DFT results

| Crystal | Symmetry | Functional | Result |
|---|---|---|---|
| TaNbPd₄ | Pmmm | DFT (r2SCAN) | unscreened Drude plasma frequency ħω_p 5.61 eV; minimum unscreened plasma energy over polarizations 4.00 eV; lowest plasmon excitation energy 10.64 eV; absorptance averaged over the solar spectrum in the opaque limit 42 %; T_lum (film thickness 10 nm) 21 %; bandwidth of hyperbolic dispersion 0.00 eV |
| Mg15Ga | P-6m2 | DFT (r2SCAN) | unscreened Drude plasma frequency ħω_p 5.77 eV; lowest plasmon excitation energy 11.19 eV; localized surface plasmon resonance quality factor −ε1/ε2 at 633 nm 3.0; absorptance averaged over the solar spectrum in the opaque limit 11 %; T_lum (film thickness 10 nm) 21 %; bandwidth of hyperbolic dispersion 0.00 eV |
| MgPt2In | Pmm2 | DFT (r2SCAN) | unscreened Drude plasma frequency ħω_p 7.18 eV; minimum unscreened plasma energy over polarizations 5.98 eV; lowest plasmon excitation energy 15.00 eV; localized surface plasmon resonance quality factor −ε1/ε2 at 633 nm 0.63; absorptance averaged over the solar spectrum in the opaque limit 32 %; T_lum (film thickness 10 nm) 35 % |
| MgRh3Zn4 | P4/mmm | DFT (r2SCAN) | unscreened Drude plasma frequency ħω_p 5.23 eV; minimum unscreened plasma energy over polarizations 3.75 eV; lowest plasmon excitation energy 13.01 eV; localized surface plasmon resonance quality factor −ε1/ε2 at 633 nm 0.27; absorptance averaged over the solar spectrum in the opaque limit 39 %; T_lum (film thickness 10 nm) 28 % |
| Zr₄Zn₃Al | P4/mmm | DFT (r2SCAN) | unscreened Drude plasma frequency ħω_p 3.57 eV; minimum unscreened plasma energy over polarizations 3.41 eV; lowest plasmon excitation energy 15.34 eV; localized surface plasmon resonance quality factor −ε1/ε2 at 633 nm 0.06; absorptance averaged over the solar spectrum in the opaque limit 43 %; T_lum (film thickness 10 nm) 26 % |
| ZrNb6Sn6 | P6/mmm | DFT (r2SCAN) | unscreened Drude plasma frequency ħω_p 2.80 eV; minimum unscreened plasma energy over polarizations 2.60 eV; lowest plasmon excitation energy 17.27 eV; absorptance averaged over the solar spectrum in the opaque limit 44 %; T_lum (film thickness 10 nm) 24 %; bandwidth of hyperbolic dispersion 0.00 eV |
| RuCuAl₂ | Cmme | DFT (r2SCAN) | unscreened Drude plasma frequency ħω_p 3.30 eV; minimum unscreened plasma energy over polarizations 3.08 eV; lowest plasmon excitation energy 19.18 eV; absorptance averaged over the solar spectrum in the opaque limit 53 %; T_lum (film thickness 10 nm) 30 %; bandwidth of hyperbolic dispersion 0.00 eV |
| VW₂Mo₂ | C2/m | DFT (r2SCAN) | unscreened Drude plasma frequency ħω_p 6.92 eV; minimum unscreened plasma energy over polarizations 6.53 eV; lowest plasmon excitation energy 10.88 eV; localized surface plasmon resonance quality factor −ε1/ε2 at 633 nm 0.01; absorptance averaged over the solar spectrum in the opaque limit 36 %; T_lum (film thickness 10 nm) 17 % |
| MoPt₂ | Immm | DFT (r2SCAN) | unscreened Drude plasma frequency ħω_p 6.07 eV; minimum unscreened plasma energy over polarizations 4.39 eV; lowest plasmon excitation energy 12.70 eV; absorptance averaged over the solar spectrum in the opaque limit 34 %; T_lum (film thickness 10 nm) 10 %; bandwidth of hyperbolic dispersion 0.02 eV |
| SrMg₆Ga₂ | P4/mmm | DFT (r2SCAN) | unscreened Drude plasma frequency ħω_p 5.35 eV; minimum unscreened plasma energy over polarizations 5.29 eV; lowest plasmon excitation energy 11.47 eV; localized surface plasmon resonance quality factor −ε1/ε2 at 633 nm 0.71; absorptance averaged over the solar spectrum in the opaque limit 26 %; T_lum (film thickness 10 nm) 21 % |
| TiVZn2 | P4/mmm | DFT (r2SCAN) | unscreened Drude plasma frequency ħω_p 3.16 eV; lowest plasmon excitation energy 15.30 eV; absorptance averaged over the solar spectrum in the opaque limit 43 %; T_lum (film thickness 10 nm) 22 %; interband ε2 averaged over 800–2500 nm 37 |
| TaNbSe | P4/nmm | r2SCAN+rVV10 | unscreened Drude plasma frequency ħω_p 3.11 eV; minimum unscreened plasma energy over polarizations 2.37 eV; lowest plasmon excitation energy 21.78 eV; localized surface plasmon resonance quality factor −ε1/ε2 at 633 nm 0.08; absorptance averaged over the solar spectrum in the opaque limit 44 %; T_lum (film thickness 10 nm) 30 % |
| NiPd₄Ag | P4/mmm | DFT (r2SCAN) | unscreened Drude plasma frequency ħω_p 6.03 eV; minimum unscreened plasma energy over polarizations 5.24 eV; localized surface plasmon resonance quality factor −ε1/ε2 at 633 nm 0.71; absorptance averaged over the solar spectrum in the opaque limit 29 %; T_lum (film thickness 10 nm) 25 %; bandwidth of hyperbolic dispersion 0.00 eV |
| Ba₂NiRh | R3m | r2SCAN+rVV10 | unscreened Drude plasma frequency ħω_p 2.19 eV; minimum unscreened plasma energy over polarizations 1.52 eV; lowest plasmon excitation energy 6.71 eV; absorptance averaged over the solar spectrum in the opaque limit 52 %; T_lum (film thickness 10 nm) 33 %; bandwidth of hyperbolic dispersion 0.00 eV |
| RhGe₂ | C2/m | DFT (r2SCAN) | unscreened Drude plasma frequency ħω_p 3.79 eV; minimum unscreened plasma energy over polarizations 2.74 eV; lowest plasmon excitation energy 19.32 eV; absorptance averaged over the solar spectrum in the opaque limit 47 %; T_lum (film thickness 10 nm) 18 %; bandwidth of hyperbolic dispersion 0.03 eV |
| La2Ir5B2 | R-3m | DFT (r2SCAN) | unscreened Drude plasma frequency ħω_p 2.81 eV; minimum unscreened plasma energy over polarizations 2.53 eV; lowest plasmon excitation energy 13.22 eV; absorptance averaged over the solar spectrum in the opaque limit 43 %; T_lum (film thickness 10 nm) 21 %; bandwidth of hyperbolic dispersion 0.00 eV |